With r²SCAN, we obtain for manganese on the silicon site at the undissociated screw dislocation in silicon (space group Fd-3m) (Burgers vector 1/2⟨110⟩, line along ⟨110⟩, core structure: glide set, reconstructed with a double period, one defect per 15.4 Å of line) a nearest-neighbour distance of Mn in the bulk, charge state 0 of 2.41 Å, a Löwdin charge of Mn in the bulk, charge state 0 of 0.85 e, a local magnetic moment of Mn in the bulk host, charge state 0 (Hirshfeld partitioning) of 3.49 μB and a defect-induced volume change upon relaxation in the bulk, charge 0 of 2.8 Å3.
Calculations on Mn_B substitutional defect at a 30° Shockley partial with P core in boron phosphide (space group F-43m) (Burgers vector 1/6⟨112⟩, line along ⟨110⟩, glide plane (111), core structure: glide set, with its core atoms paired along the line, one defect per 12.8 Å of line) with r²SCAN yield a nearest-neighbour distance of Mn in the bulk, charge state -1 of 2.21 Å, a Löwdin charge of Mn in the bulk, charge state -1 of 0.88 e and a local magnetic moment of Mn in the bulk host, charge state -1 (Hirshfeld partitioning) of 3.72 μB.